First-principles data

Task: estimate the HSE06 result for an added N atom (bonded to 2 O at 1.17 to 1.28 Å and 1 Si at 1.88 Å; 1.4 Å into the amorphous SiO2 from the interface) at an O vacancy with added N (charge +5; 1.4 Å into the amorphous SiO2 from the interface) in a stack of interface model of orthorhombic Hf0.5Zr0.5O2(100) on a-SiO2 (remark: one small model of the interface; the alloy is an ordered stand-in; includes a wider rearrangement of the stack; atoms move off their sites).
Answer: q_N (IAO, ground state) 0.35 e

Q: What does HSE06 give for an N atom (bonded to 1 H at 1.03 Å, 1 P at 1.64 Å and 1 Si at 1.79 Å; bonded to the added P; 0.5 Å into the amorphous Si3N4 from the interface) at a Si dangling bond (backed by three N) with P in place of the Si (charge +1; spin moment 1 μB; 2.0 Å into the amorphous Si3N4 from the interface) in a stack of SiO2 on Si3N4 (remark: one small model of the interface)?
A: The q_N (IAO, ground state) is -0.94 e.

Q: What does HSE06 give for an added N atom (bonded to 1 Si at 1.67 Å and 2 Hf at 2.10 Å; 0.3 Å into the monoclinic HfO2 from the interface) at an O vacancy with added N (charge -1; 0.3 Å into the monoclinic HfO2 from the interface) in a stack of (001)-oriented monoclinic HfO2 on amorphous SiO2 (remark: one small model of the interface)?
A: The q_N (IAO, ground state) is -1.03 e.

Task: estimate the HSE06 result for an added N atom (bonded to 1 H at 1.02 Å, 1 Zn at 1.96 Å and 2 Hf at 2.12 to 2.19 Å; at the interface) at an O vacancy with added NH (charge 0; 0.1 Å into the amorphous In3GaZn2O8 from the interface) in a stack of amorphous HfO2 on amorphous In3GaZn2O8 (remark: one small model of the interface; a lower structure may be missing).
Answer: q_N (IAO, ground state) -1.10 e

Q: What does HSE06 give for an N atom (bonded to 3 Si at 1.71 to 1.78 Å; 4.8 Å from the defect's centre; 5.3 Å into the amorphous Si3N4 from the interface at the N face (000-1) of GaN) at an N vacancy (charge 0; spin moment 1 μB; 5.1 Å into the amorphous Si3N4 from the interface at the Ga face (0001) of GaN) in a stack of Si3N4 on the polar faces of GaN (remark: one small model of the interface; includes a wider rearrangement of the stack; atoms move off their sites; a lower structure may be missing)?
A: The q_N (IAO, ground state) is -1.12 e.

Task: estimate the HSE06 result for an added N atom (bonded to 3 Hf at 2.01 to 2.09 Å; 1.0 Å into the amorphous HfO2 from the interface) at an O vacancy with added N (charge -1; 1.0 Å into the amorphous HfO2 from the interface) in a stack of amorphous HfO2 on amorphous InGa3Zn2O8 (remark: one small model of the interface).
Answer: q_N (IAO, ground state) -0.92 e

Task: estimate the HSE06 result for an N atom (bonded to 1 Si at 1.79 Å and 3 Ga at 1.98 to 2.03 Å; bonded to the added Si; 1.5 Å into the GaN from the interface at the Ga face (0001) of GaN) at a Ga dangling bond (backed by three N) with Si in place of the Ga (charge +1; spin moment 1 μB; 1.0 Å into the GaN from the interface at the Ga face (0001) of GaN) in a stack of Al2SiO5/GaN(0001) (remark: one small model of the interface).
Answer: q_N (IAO, ground state) -0.89 e

Q: What does HSE06 give for an added N atom (bonded to 2 O at 1.21 to 1.27 Å and 1 Zn at 2.18 Å; 0.4 Å into the amorphous InGa3Zn2O8 from the interface) at N on O's site with added H (charge +6; 1.6 Å into the amorphous InGa3Zn2O8 from the interface) in a stack of a-Al2O3/a-InGa3Zn2O8 stack (remark: one small model of the interface; includes a wider rearrangement of the stack; an unsure alignment)?
A: The q_N (IAO, ground state) is 0.27 e.

Q: What does HSE06 give for an N atom (bonded to 3 Si at 1.72 to 1.76 Å; 2.7 Å from the defect's centre; 0.3 Å into the amorphous SiO2 from the interface) at a regular Si-Si bond with added NH (charge 0; 0.8 Å into the Si from the interface) in a stack of nitrided Si(001)/SiO2 stack (remark: one small model of the interface)?
A: The q_N (IAO, ground state) is -1.12 e.

Task: estimate the HSE06 result for an N atom (bonded to 4 Si at 1.78 to 1.96 Å; 2.1 Å from the defect's centre; 4.1 Å into the amorphous Si3N4 from the interface at the N face (000-1) of Al0.25Ga0.75N) at an N vacancy (charge +3; 4.0 Å into the amorphous Si3N4 from the interface at the N face (000-1) of Al0.25Ga0.75N) in a stack of Si3N4/Al0.25Ga0.75N (polar faces) (remark: one small model of the interface).
Answer: q_N (IAO, ground state) -1.03 e

Q: What does HSE06 give for an added N atom (bonded to 1 Ga at 1.91 Å, 2 Zn at 1.93 to 2.02 Å and 1 In at 2.09 Å; 2.2 Å into the amorphous InGaZnO4 from the interface) at an O vacancy with 2 N in place of 2 O beside it (charge 0; 1.3 Å into the amorphous InGaZnO4 from the interface) in a stack of amorphous InGaZnO4 with an amorphous SiO2 overlayer (model #2) (remark: one small model of the interface; includes a wider rearrangement of the stack; atoms move off their sites)?
A: The q_N (IAO, ground state) is -1.26 e.

Q: What does HSE06 give for an N atom (bonded to 4 Ga at 1.98 to 2.13 Å and 1 Al at 2.21 Å; 4.9 Å from the defect's centre; 1.2 Å into the Al0.25Ga0.75N from the interface at the Ga face (0001) of GaN) at an N vacancy (charge +3; 6.1 Å into the Al0.25Ga0.75N from the interface at the Ga face (0001) of GaN) in a stack of fully strained Al0.25Ga0.75N epilayer on GaN(0001) (remark: one small model of the interface; the alloy is an ordered stand-in)?
A: The q_N (IAO, ground state) is -0.88 e.